DFT results

When FrAgS [Cmcm, orthorhombic] is calculated with r2SCAN meta-GGA, the volume per atom is 39 Å³/atom.
We ran r2SCAN meta-GGA on silver hexafluorotitanate [P3̄1m, trigonal] (remark: doubtful) and found that its conduction-band effective mass is 1.15 m_0.
When L12 Ni₃Mn (cell parameters taken from Ni₃Pd) is calculated with LAK, the computed VBM–CBM gap is 0.0 eV. Experimentally, unstrained Ni3Mn (ordered fcc, Pm-3m) has a band gap of 0 eV (metallic, no gap).
When BaCoIn₃ [Pm3̄m, cubic] is calculated with r2SCAN meta-GGA (remark: doubtful), the density of states N(E) averaged over approximately EF ± 0.2 eV is 0.574 states/eV per atom.